Computed values

Crystal & System & Theory & Sb-N internuclear distance to the outgoing ligand in the undissociated reactant [Å] & Σ(Wiberg-Mayer bond orders) to the leaving ligand & Compliance-based force constant of the bond that breaks [N/m] & Q_Bader(L), L = leaving ligand, reactant geometry [e] & Electronic dissociation energy to unrelaxed fragments [kJ mol⁻¹] \\
\hline
the gas-phase reaction SbMe2(hmds) → SbMe2 + hmds & hmds: bis(trimethylsilyl)amido & PBE0-D3(BJ) & 2.059 & 0.82 & 247 & -0.56 & 306 \\
the gas-phase reaction Sb(NEt2)3 → Sb(NEt2)2 + NEt2 & - & PBE0-D3(BJ) & 2.041 & 0.80 & 249 & -0.53 & 264 \\
gas-phase reaction SbMe2(NHtBu) → SbMe2 + NHtBu & - & PBE0-D3(BJ) & 2.041 & 0.87 & 242 & -0.53 & 257 \\
the gas-phase reaction SbCl3(NH2Me) → SbCl3 + MeNH2 & - & PBE0-D3(BJ) & 2.594 & 0.24 & 34 & 0.09 & 69 \\